First-principles data

## SrZnIn (Pnma)
DFT (r2SCAN) results
450 nm reflectance: 52 %
550 nm reflectance: 61 %
633 nm reflectance: 61 %
650 nm reflectance: 60 %

## Sc3Ni4Al2 (No. 12)
DFT (r2SCAN) results
ε_2^inter(3 eV): 12
ε_2^inter(5 eV): 6.7